First-principles data

compound, case, theory, remark, result
non-crystalline SiO2 bearing 4.1 fluorine atoms per nm², "etch step (*O)SiF3 + CH3F(g) → *OCH3 + SiF4(g) (CH3F breaking the last Si-O back bond; once the site has reacted with 1 HF), at the silicon atom originally bound to fluorine at 1.56, 1.57 and 1.57 Å and to oxygen at 1.61 Å, with the 1.61 Å bond being cleaved, 1.45 nm² slab model", transition-state theory on HSE06-D3(BJ)//r²SCAN+rVV10 with a ωB97M-V cluster correction, "r2SCAN+rVV10 missed its lab check on barriers; one patch of a glass that a learned potential made; one site of one small amorphous model; the surface is metastable, as it has a lower form", log base 10 of the number of barrier crossings per second per open site from the gas at 25 °C and 1 Torr -36.4; log base 10 of the number of barrier crossings per second per open site from the gas at 250 °C and 1 Torr -20.2; log base 10 of the number of barrier crossings per second per open site from the gas at 600 °C and 1 Torr -11.3; log10 of the rate constant in s⁻¹ for reaction from the adsorbed state at 25 °C -28.9; log10 of the rate constant in s⁻¹ for reaction from the adsorbed state at 250 °C -11.9
Si(110) surface with all other surface sites capped by H, "reaction SbH3(g) → SbH2* + H* (dissociative adsorption) at two bonded surface atoms (bare Si and bare Si), periodic surface cell, 1.25 nm²", transition-state theory on HSE06-D3(BJ)//r²SCAN+rVV10, r2SCAN+rVV10 missed its lab check on barriers, "decadic logarithm of the rate per available site in 1/s, from the gas phase over the barrier, at 1 Torr and 600 °C 4.4; decadic logarithm of the rate per available site in 1/s, from the gas phase over the barrier, at 1 Torr and 800 °C 4.0; decadic logarithm of the rate per available site in 1/s, from the gas phase over the barrier, at 1 Torr and 1000 °C 3.8; log10 of the rate constant in s⁻¹ from the adsorbed state at 400 °C 11.1; log10 of the rate constant in s⁻¹ from the adsorbed state at 600 °C 11.3; log10 of the rate constant in s⁻¹ from the adsorbed state at 800 °C 11.5"